Computed values

[DD-RSH-CAM] Pb2ZrTiO6 (space group R3m, No. 160), palladium incorporated on the titanium sublattice (remark: a further charge may be stable): highest stable charge state = 0.00 e, lowest charge state that is stable = -4 e